crystal	space group	case	method	remark	result	experiment
Ru3Ga(0001)	P6_3/mmc, No. 194	film thickness 8.6 Å	LDA	-	mean density of states in a window of roughly ±0.2 eV centred on EF 1.367 states/eV per atom	-
Ge2Bi3SbTe8	Pm, No. 6	two-dimensional crystal, 2-layer-thick film	rev-vdW-DF2	-	average nearest-neighbor distance ⟨dNN⟩ 3.015 Å; vertical height h between the lowest and highest atoms 24.86 Å; average layer spacing d_avg 13.83 Å	-
α-Al2O3(0001)	R-3c, No. 167	film thickness 8.7 Å	HSE06@PBE	-	VBM depth below vacuum 7.85 eV	-
CsCl-type LiAg	Pm-3m	-	PBE+D3(BJ)	-	mean density of states in a window of roughly ±0.4 eV centred on EF 0.285 states/eV per atom; modulus of rigidity (Hill average) 19.26 GPa; modulus of elasticity (Hill average) 51.61 GPa; highest phonon frequency at q = 0 for the cell used in the calculation 404.7 cm⁻¹; Hill-averaged Poisson ratio 0.340	-
herzenbergite (SnS)	-	-	HSE06@PBE	-	calculated energy band gap 1.42 eV	band gap = 1.09 eV (orthorhombic, 300 K, direct)
HgZnS2	P3m1, No. 156	point defect As(S) (site 1 of 6), substitution level 1/18	r²SCAN	-	energy of substitution 1.73 eV	-
SnGeSi2O8	P1, No. 1	-	PBE	-	E_f -2.13 eV per atom	-
Ba2LaTaO6(010)	C2/m, No. 12	film thickness 12.3 Å	PBEsol	doubtful: it includes the strain energy of another functional's geometry	surface energy 1.16 J/m2	-
CdInAlO4	R3m, No. 160	-	PBE	-	modulus of rigidity (Hill average) 40.48 GPa; modulus of elasticity (Hill average) 111.2 GPa; second-order elastic constant C11 199.6 GPa; second-order elastic constant C12 106.1 GPa; second-order elastic constant C13 114.9 GPa	-
HgZn5S5Te	P3m1, No. 156	-	PBE	-	a 3.954 Å; c-axis lattice parameter 19.90 Å	-
Ga3Al2P3As2	Cm	Mg substituting for Al (next to 2 As and 2 P), 25% Mg	r²SCAN	-	a 13.11 Å; b lattice parameter 3.882 Å; c-axis lattice parameter 9.702 Å; doped-site bond distance d_avg, averaged over the 4 nearest neighbours 2.534 Å; change in average atomic volume 1.434 %	-
PbSnSSe	Pmm2, No. 25	point defect Ga(Pb), Ga doping level: 25%	SCAN	-	calculated energy of the lowest unoccupied state relative to the highest occupied state 0.000 eV	-
AuH4CoO4	P-1	-	r2SCAN+rVV10	-	volume 9.5 Å³ per atom	-
HfTiSe2Te2	Pm	-	r2SCAN+rVV10	doubtful: it includes the strain energy of another functional's geometry	E_f -1.15 eV per atom	-
Sr2LaRuO6	R-3, No. 148	point defect V(O)⁰, 30-atom host supercell, chemical potentials taken from the elemental phases	PBE	not the ground state; doubtful: it includes the strain energy of another functional's geometry	formation energy 3.07 eV	-
Ta2C	-	(11-20) surface slab, roughly 8 Å in thickness, outermost Ta sites occupied by Hf	LDA	-	workfunction 3.50 eV	-
orthorhombic RuB2	-	point defect C(i)⁰, 24-atom supercell	PBEsol	-	mean density of states in a window of roughly ±0.4 eV centred on EF 0.261 states/eV per atom	-
ZrPI	P3m1, No. 156	-	PBE+D3(BJ)	-	second-order elastic constant C13 8.39 GPa; second-order elastic constant C33 50.66 GPa; second-order elastic constant C44 14.91 GPa; Hill-averaged Poisson ratio 0.205	-
NbVO5	P1, No. 1	-	PBE	-	a 3.726 Å; b lattice parameter 4.099 Å; c-axis lattice parameter 6.463 Å	-
zinc-blende MgSe	-	-	MACE-MPA-0+D3(BJ) (machine-learned potential)	-	volume 26.1 Å³ per atom	-
W2Ti2C3Si	P-3m1, No. 164	-	PET-OMAD-S (machine-learned potential)	-	E_f -0.52 eV per atom	-
Ti2SiGe	P2/m	neutral Si-on-Ge antisite, 24-atom cell	PBE	-	mean density of states in a window of roughly ±0.4 eV centred on EF 0.661 states/eV per atom	-
tetragonal WSi2(001)	I4/mmm, No. 139	film thickness 7.8 Å	rev-vdW-DF2	-	workfunction 4.65 eV	WSi2 (I4/mmm): work function = 4.62 eV
HfVB4	Immm	-	PET-OMAD-S (machine-learned potential)	-	aggregate shear-wave velocity VS 5.080 km s⁻¹; elastic Debye temperature θD 804.7 K	-